First-principles data

rocksalt lead monosulfide was studied in revTPSS, where its bulk modulus equals 59 GPa. In the lab, PbS (Fm-3m) shows a bulk modulus of 52.9 GPa. Within DFT-PBE, ScGe2SbTe5 (space group P3m1, #156) (remark: doubtful: it includes the strain energy of another functional's geometry) is found to have a formation energy of -0.40 eV/atom.